First-principles data

titanium iron phosphide Ti3Fe4P4 (space group Immm) by GAM -> density of states within about 0.4 eV of the Fermi level 0.788 states/eV per atom
CuEuOSe(100) (space group P4/nmm), 3.9 Å film by HSE06 -> calculated band gap 0.00 eV
BiIn4Ag2SbTe4 (space group C222) by HSE06 -> calculated band gap 0.19 eV
intermetallic Sr2Ni3(100) (space group Immm), 8.4 Å film by HSE06 -> calculated band gap 0.00 eV